r2SCAN with semicore states run on amorphous In2O3, In atom (bonded to 6 O at 2.13 to 2.29 Å), defect-free quenched configuration #3 (remark: such values missed their lab check, which had only other elements; a learned potential made the glass) finished: QCC C_Q for In-115 = 169 MHz
LDA on r2SCAN+rVV10 geometries run on vacuum-separated HfO2 (101) slab containing 6 cation planes and constructed from the tetragonal structure (space group P42/nmc), indexed with a = 3.6 Å, b = 3.6 Å, c = 5.2 Å, clean slab, 2 Hf replaced by Gd in the middle layers, with 1 O vacancy, per 45 Å² cell (remark: not checked against measurements; the doped film is only metastable) finished: dissolution energy of bixbyite Gd2O3 with displaced host cations forming monoclinic HfO2 = -0.269 eV per Gd, magnitude of the change in the vacuum-level step ΔE_vac due to doping = 0.38 eV